Relaxed structures from a DFT study of Si on P's site at the P core of the Lomer edge dislocation in InP (F-43m)

They can include metastable forms and reference structures, such as a clean host or a free molecule. Learned potentials proposed many of the starting structures, and made any amorphous part.

The defect in the dipole's cell (In280P279Si, charge -1), relaxed in r2SCAN:
560
Lattice="20.6708 -20.9767 -2.0937 20.6722 20.9767 2.0832 0 0 16.707" pbc="T T T"
In 20.703 -18.761 -0.005
P 22.861 -17.257 -0.006
P 18.729 -17.206 -0.005
In 21.263 -12.775 -0.005
In 25.398 -12.804 -0.007
In 17.207 -12.645 -0.004
In 13.128 -12.444 -0.003
P 23.348 -11.263 -0.006
P 27.556 -11.348 -0.007
P 19.284 -11.202 -0.004
P 11.019 -11.093 -0.003
P 15.231 -11.097 -0.004
In 8.944 -6.916 -0.004
In 13.089 -6.917 -0.004
In 17.188 -6.833 -0.004
In 21.201 -6.741 -0.006
In 25.359 -6.736 -0.007
In 29.586 -6.651 -0.008
In 33.811 -6.653 -0.01
P 11.018 -5.537 -0.003
P 6.927 -5.433 -0.004
P 15.111 -5.436 -0.004
P 19.126 -5.229 -0.005
P 23.238 -5.226 -0.006
P 27.417 -5.175 -0.007
P 35.975 -5.176 -0.01
P 31.696 -5.06 -0.008
In 9.651 -1.227 -0.003
In 12.39 -1.228 -0.002
In 1.568 -0.766 0
In 5.729 -0.842 0.002
In 16.318 -0.848 -0.004
In 20.476 -0.766 -0.005
In 24.685 -0.733 -0.006
In 38.698 -0.728 -0.006
In 28.966 -0.645 -0.007
In 34.421 -0.647 -0.008
P 20.23 -20.205 2.081
In 23.124 -15.785 2.083
In 19.002 -15.743 2.084
P 25.281 -14.312 2.082
P 21.111 -14.249 2.083
P 17.118 -14.079 2.085
In 19.296 -9.755 2.084
In 23.365 -9.76 2.082
In 27.552 -9.798 2.081
In 11.016 -9.688 2.086
In 15.216 -9.692 2.085
P 8.917 -8.321 2.086
P 13.12 -8.323 2.085
P 17.272 -8.255 2.084
P 25.453 -8.256 2.082
P 21.315 -8.22 2.083
P 29.624 -8.206 2.081
In 11.018 -4.129 2.085
In 7.058 -4.017 2.086
In 14.979 -4.019 2.085
In 18.897 -3.765 2.083
In 23.016 -3.739 2.082
In 27.264 -3.661 2.081
In 36.129 -3.665 2.079
In 31.697 -3.51 2.08
P 9.069 -2.578 2.085
P 12.971 -2.581 2.085
P 5.255 -2.275 2.087
P 16.788 -2.282 2.084
P 20.881 -2.223 2.083
P 25.047 -2.208 2.082
P 38.339 -2.202 2.079
P 29.365 -2.115 2.081
P 34.025 -2.117 2.08
In 8.51 2.01 2.087
In 13.54 2.003 2.086
In 4.213 2.182 2.088
In 17.834 2.179 2.084
In 22.013 2.213 2.083
In 26.103 2.252 2.083
In 37.282 2.257 2.079
In 29.92 2.758 2.083
In 33.471 2.76 2.081
P 11.025 3.209 2.086
P 6.461 3.612 2.087
P 15.583 3.604 2.087
P 19.856 3.713 2.084
P 23.987 3.765 2.083
P 27.814 4.067 2.086
P 35.576 4.078 2.08
P 31.695 4.473 2.082
In 8.948 8.009 2.086
In 13.107 8.01 2.085
In 17.326 8.17 2.083
In 21.456 8.204 2.081
In 25.505 8.333 2.081
In 29.58 8.533 2.08
P 11.025 9.607 2.085
P 15.165 9.627 2.084
P 19.369 9.712 2.082
P 23.434 9.777 2.078
P 27.481 9.882 2.079
In 25.519 14.144 2.076
In 17.367 14.237 2.08
In 21.515 14.231 2.088
P 19.48 15.756 2.086
P 23.587 15.754 2.083
In 20.703 -18.766 4.173
P 22.86 -17.26 4.171
P 18.73 -17.21 4.172
In 21.263 -12.774 4.172
In 25.398 -12.804 4.171
In 17.207 -12.645 4.173
In 13.128 -12.443 4.174
P 23.348 -11.262 4.171
P 27.556 -11.348 4.17
P 19.284 -11.202 4.173
P 11.019 -11.093 4.175
P 15.231 -11.097 4.173
In 8.944 -6.916 4.176
In 13.089 -6.916 4.173
In 17.188 -6.833 4.173
In 21.201 -6.741 4.171
In 25.359 -6.735 4.17
In 29.586 -6.651 4.169
In 33.811 -6.653 4.17
P 11.018 -5.536 4.174
P 6.927 -5.432 4.176
P 15.111 -5.436 4.173
P 19.126 -5.229 4.172
P 23.238 -5.226 4.171
P 27.417 -5.175 4.17
P 35.975 -5.176 4.168
P 31.696 -5.06 4.169
In 9.651 -1.227 4.174
In 12.389 -1.23 4.174
In 1.568 -0.766 4.176
In 5.729 -0.842 4.172
In 16.318 -0.849 4.172
In 20.476 -0.768 4.171
In 24.686 -0.736 4.17
In 38.698 -0.728 4.164
In 28.966 -0.647 4.169
In 34.422 -0.648 4.168
P 7.94 0.621 4.173
P 14.106 0.61 4.173
P 3.754 0.739 4.175
P 18.29 0.732 4.172
P 22.485 0.765 4.171
P 26.7 0.827 4.17
P 36.684 0.836 4.164
P 30.581 1.374 4.169
P 32.813 1.376 4.168
In 11.027 4.804 4.175
In 6.656 5.103 4.176
In 15.394 5.101 4.173
In 19.595 5.192 4.172
In 23.714 5.235 4.171
In 27.696 5.51 4.17
In 35.689 5.511 4.169
In 31.692 5.83 4.169
P 8.922 6.444 4.175
P 13.127 6.443 4.174
P 17.436 6.66 4.173
P 21.606 6.725 4.171
P 25.599 6.897 4.17
P 29.588 7.139 4.169
P 33.798 7.14 4.169
In 11.028 11.169 4.174
In 15.176 11.178 4.173
In 19.357 11.211 4.172
In 23.417 11.219 4.17
In 27.491 11.286 4.17
P 17.268 12.72 4.173
P 25.439 12.726 4.17
P 13.098 12.77 4.174
P 21.401 12.756 4.171
In 19.699 17.238 4.172
In 23.818 17.21 4.171
P 21.835 18.759 4.171
P 38.333 -2.194 6.248
P 20.23 -20.21 6.26
In 23.124 -15.787 6.259
In 19.003 -15.744 6.26
P 21.112 -14.25 6.26
P 25.281 -14.313 6.258
P 17.119 -14.08 6.261
In 19.296 -9.755 6.261
In 23.365 -9.76 6.259
In 27.551 -9.797 6.258
In 11.016 -9.688 6.263
In 15.216 -9.692 6.261
P 8.917 -8.322 6.264
P 13.12 -8.323 6.262
P 17.272 -8.254 6.261
P 25.453 -8.256 6.259
P 21.315 -8.22 6.26
P 29.623 -8.206 6.258
In 11.021 -4.128 6.263
In 7.06 -4.017 6.266
In 14.979 -4.018 6.262
In 18.897 -3.765 6.26
In 23.016 -3.739 6.259
In 27.263 -3.661 6.258
In 36.128 -3.664 6.258
In 31.695 -3.508 6.257
P 9.071 -2.578 6.262
P 12.972 -2.579 6.263
P 5.263 -2.267 6.258
P 16.788 -2.282 6.261
P 20.881 -2.222 6.26
P 25.046 -2.207 6.259
P 29.364 -2.114 6.258
P 34.023 -2.116 6.256
In 8.507 2.007 6.264
In 13.539 2.003 6.26
In 4.212 2.178 6.265
In 17.833 2.179 6.26
In 22.013 2.213 6.259
In 26.103 2.252 6.258
In 37.284 2.251 6.256
In 29.92 2.757 6.255
In 33.472 2.759 6.257
P 11.023 3.207 6.262
P 6.459 3.611 6.263
P 15.583 3.603 6.259
P 19.856 3.713 6.26
P 23.987 3.765 6.259
P 27.814 4.067 6.253
P 35.578 4.074 6.256
P 31.695 4.472 6.256
In 8.948 8.01 6.263
In 13.107 8.01 6.263
In 17.326 8.17 6.262
In 21.456 8.204 6.261
In 25.505 8.333 6.259
In 29.58 8.533 6.259
P 11.025 9.607 6.263
P 15.165 9.627 6.263
P 19.369 9.712 6.263
P 23.434 9.777 6.262
P 27.481 9.882 6.26
In 25.519 14.144 6.264
In 17.367 14.237 6.266
In 21.515 14.231 6.255
P 19.48 15.756 6.258
P 23.587 15.754 6.259
In 20.703 -18.768 8.348
P 22.86 -17.26 8.348
P 18.73 -17.21 8.348
In 21.263 -12.775 8.348
In 25.397 -12.805 8.347
In 17.209 -12.646 8.349
In 13.132 -12.446 8.349
P 23.347 -11.263 8.347
P 27.554 -11.348 8.346
P 19.285 -11.202 8.349
P 15.234 -11.097 8.349
In 13.091 -6.916 8.35
In 17.189 -6.832 8.349
In 21.201 -6.74 8.348
In 25.358 -6.735 8.347
In 33.808 -6.65 8.347
In 29.584 -6.65 8.346
P 19.126 -5.228 8.349
P 23.238 -5.225 8.348
P 27.415 -5.174 8.346
P 35.973 -5.177 8.344
P 31.693 -5.059 8.345
In 16.318 -0.848 8.349
In 20.476 -0.766 8.349
In 24.685 -0.733 8.348
In 38.7 -0.739 8.345
In 28.966 -0.645 8.346
In 34.421 -0.648 8.345
P 14.107 0.613 8.35
P 18.29 0.734 8.349
P 22.485 0.767 8.348
P 26.7 0.829 8.348
P 36.687 0.83 8.344
P 30.578 1.377 8.345
P 32.812 1.376 8.345
In 15.389 5.096 8.346
In 19.594 5.193 8.347
In 23.712 5.236 8.346
In 27.703 5.501 8.341
In 35.691 5.508 8.345
In 31.696 5.828 8.344
P 13.124 6.441 8.35
P 17.429 6.651 8.343
P 25.608 6.884 8.338
P 29.592 7.135 8.345
P 33.801 7.138 8.344
P 21.4 12.769 8.332
In 19.693 17.246 8.345
In 23.829 17.221 8.346
P 21.836 18.76 8.343
P 11.025 -11.095 8.35
In 8.945 -6.914 8.353
P 11.02 -5.536 8.35
P 6.926 -5.435 8.352
P 15.112 -5.435 8.35
In 9.651 -1.227 8.351
In 12.389 -1.228 8.351
In 1.566 -0.775 8.355
In 5.725 -0.847 8.354
P 7.937 0.619 8.352
P 3.752 0.736 8.353
In 11.025 4.803 8.351
In 6.655 5.102 8.352
P 8.921 6.443 8.351
P 21.605 6.726 8.35
In 11.028 11.17 8.352
In 15.178 11.179 8.354
In 19.366 11.215 8.36
In 23.407 11.223 8.36
In 27.488 11.286 8.352
P 17.27 12.719 8.354
P 25.437 12.726 8.353
P 13.097 12.77 8.352
P 20.23 -20.21 10.437
In 23.124 -15.787 10.436
In 19.003 -15.744 10.436
P 21.112 -14.25 10.436
P 25.28 -14.313 10.435
P 17.119 -14.08 10.438
In 19.298 -9.755 10.437
In 23.363 -9.76 10.436
In 27.546 -9.797 10.435
In 11.03 -9.69 10.439
In 15.222 -9.693 10.438
P 8.937 -8.323 10.44
P 13.129 -8.322 10.438
P 17.276 -8.254 10.438
P 25.449 -8.255 10.435
P 21.315 -8.219 10.436
P 29.614 -8.205 10.434
In 11.02 -4.128 10.439
In 7.058 -4.017 10.44
In 14.979 -4.018 10.439
In 18.897 -3.764 10.437
In 23.015 -3.738 10.436
In 27.262 -3.66 10.435
In 36.129 -3.665 10.433
In 31.695 -3.508 10.434
P 9.07 -2.578 10.439
P 12.972 -2.579 10.439
P 5.252 -2.276 10.441
P 16.788 -2.281 10.438
P 20.881 -2.221 10.437
P 25.046 -2.206 10.436
P 38.342 -2.209 10.432
P 29.363 -2.113 10.435
P 34.023 -2.116 10.433
In 8.507 2.007 10.44
In 13.54 2.005 10.438
In 4.211 2.178 10.441
In 17.834 2.182 10.437
In 22.012 2.217 10.436
In 26.102 2.255 10.436
In 37.284 2.251 10.432
In 29.919 2.76 10.434
In 33.471 2.759 10.434
P 11.023 3.208 10.439
P 6.459 3.611 10.44
P 15.584 3.607 10.438
P 19.855 3.717 10.438
P 23.987 3.769 10.437
P 27.813 4.071 10.434
P 35.578 4.073 10.433
P 31.696 4.473 10.434
In 8.946 8.009 10.439
In 13.103 8.01 10.438
In 17.32 8.164 10.429
In 21.454 8.219 10.436
In 25.514 8.32 10.425
In 29.586 8.53 10.433
P 11.02 9.606 10.439
P 15.158 9.625 10.439
P 19.35 9.7 10.438
P 23.455 9.757 10.434
P 27.488 9.875 10.436
In 25.51 14.145 10.45
In 17.372 14.239 10.449
P 19.477 15.767 10.415
P 23.589 15.768 10.417
In 21.516 14.225 10.456
In 20.703 -18.766 12.524
P 22.86 -17.26 12.524
P 18.729 -17.209 12.525
In 21.263 -12.775 12.525
In 25.397 -12.805 12.524
In 17.208 -12.646 12.526
In 13.132 -12.445 12.527
P 23.347 -11.263 12.524
P 27.554 -11.348 12.523
P 19.284 -11.202 12.526
P 11.024 -11.095 12.528
P 15.234 -11.097 12.526
In 8.945 -6.914 12.526
In 13.091 -6.916 12.527
In 17.189 -6.832 12.527
In 21.201 -6.74 12.525
In 25.358 -6.735 12.524
In 33.808 -6.65 12.52
In 29.584 -6.65 12.523
P 11.021 -5.536 12.528
P 6.926 -5.435 12.527
P 15.112 -5.435 12.527
P 19.126 -5.228 12.526
P 23.237 -5.225 12.525
P 27.415 -5.174 12.524
P 35.973 -5.176 12.522
P 31.692 -5.058 12.523
In 9.651 -1.227 12.527
In 12.39 -1.228 12.528
In 1.566 -0.775 12.527
In 5.725 -0.847 12.527
In 16.318 -0.847 12.526
In 20.476 -0.765 12.525
In 24.685 -0.732 12.524
In 38.7 -0.739 12.519
In 28.966 -0.644 12.523
In 34.421 -0.648 12.521
P 7.937 0.619 12.528
P 14.107 0.613 12.527
P 3.752 0.736 12.529
P 18.29 0.735 12.525
P 22.485 0.768 12.525
P 26.699 0.83 12.524
P 36.687 0.83 12.52
P 30.578 1.378 12.523
P 32.812 1.377 12.522
In 11.026 4.804 12.527
In 6.655 5.102 12.528
In 15.393 5.101 12.526
In 19.594 5.199 12.525
In 23.71 5.243 12.524
In 27.698 5.507 12.523
In 35.691 5.508 12.521
In 31.695 5.828 12.522
P 8.921 6.443 12.528
P 13.124 6.442 12.527
P 17.431 6.661 12.526
P 21.604 6.733 12.525
P 25.604 6.893 12.523
P 29.591 7.136 12.523
P 33.8 7.138 12.521
In 11.015 11.17 12.528
In 15.156 11.184 12.527
In 19.37 11.235 12.526
In 23.398 11.228 12.523
In 27.511 11.286 12.523
P 17.236 12.709 12.526
P 25.462 12.706 12.524
P 13.076 12.772 12.527
Si 21.4 12.761 12.523
In 19.698 17.216 12.525
In 23.816 17.199 12.524
P 21.832 18.751 12.524
P 20.23 -20.205 14.615
In 23.124 -15.785 14.612
In 19.003 -15.743 14.613
P 25.281 -14.312 14.612
P 21.112 -14.25 14.613
P 17.119 -14.079 14.614
In 19.296 -9.755 14.614
In 23.365 -9.76 14.612
In 27.551 -9.797 14.611
In 11.017 -9.688 14.615
In 15.216 -9.692 14.615
P 8.917 -8.323 14.615
P 13.12 -8.323 14.615
P 17.272 -8.255 14.615
P 25.453 -8.256 14.612
P 21.315 -8.22 14.613
P 29.623 -8.206 14.611
In 11.021 -4.127 14.616
In 7.06 -4.016 14.613
In 14.98 -4.018 14.615
In 18.897 -3.764 14.614
In 23.016 -3.738 14.613
In 27.262 -3.66 14.612
In 36.128 -3.664 14.608
In 31.695 -3.508 14.611
P 9.072 -2.577 14.616
P 12.973 -2.579 14.616
P 5.263 -2.267 14.623
P 16.789 -2.281 14.614
P 20.881 -2.222 14.613
P 25.046 -2.206 14.612
P 38.333 -2.195 14.616
P 29.364 -2.113 14.612
P 34.022 -2.115 14.611
In 8.507 2.008 14.616
In 13.54 2.005 14.615
In 4.212 2.178 14.617
In 17.834 2.182 14.614
In 22.012 2.217 14.613
In 26.102 2.255 14.613
In 37.284 2.251 14.608
In 29.919 2.76 14.611
In 33.471 2.759 14.611
P 11.023 3.208 14.616
P 6.459 3.611 14.617
P 15.584 3.607 14.615
P 19.855 3.717 14.613
P 23.987 3.769 14.612
P 27.813 4.071 14.612
P 35.578 4.074 14.61
P 31.696 4.473 14.611
In 8.946 8.009 14.616
In 13.104 8.01 14.616
In 17.32 8.165 14.623
In 21.454 8.219 14.614
In 25.514 8.321 14.621
In 29.586 8.53 14.612
P 11.02 9.606 14.616
P 15.158 9.625 14.614
P 19.35 9.7 14.614
P 23.455 9.758 14.614
P 27.488 9.875 14.611
In 25.51 14.146 14.597
In 17.372 14.239 14.603
In 21.516 14.222 14.592
P 19.478 15.766 14.635
P 23.588 15.768 14.631
P 7.94 0.622 16.707
P 14.107 0.613 16.704
P 3.755 0.739 16.708
P 18.29 0.734 16.702
P 22.485 0.767 16.701
P 26.7 0.829 16.701
P 36.683 0.836 16.7
P 30.578 1.378 16.7
P 32.811 1.377 16.7
In 11.025 4.804 16.704
In 6.655 5.102 16.705
In 15.389 5.096 16.707
In 19.594 5.193 16.703
In 23.712 5.237 16.702
In 27.703 5.502 16.705
In 35.691 5.51 16.698
In 31.696 5.828 16.7
P 8.921 6.443 16.705
P 13.124 6.441 16.704
P 17.429 6.651 16.709
P 21.605 6.726 16.7
P 25.607 6.885 16.709
P 29.592 7.135 16.701
P 33.8 7.139 16.699
In 11.028 11.17 16.703
In 15.178 11.179 16.699
In 19.366 11.215 16.692
In 23.407 11.223 16.687
In 27.488 11.286 16.695
P 17.27 12.72 16.699
P 25.437 12.726 16.693
P 13.097 12.77 16.703
P 21.4 12.77 16.718
In 19.694 17.246 16.706
In 23.828 17.221 16.702
P 21.836 18.76 16.706
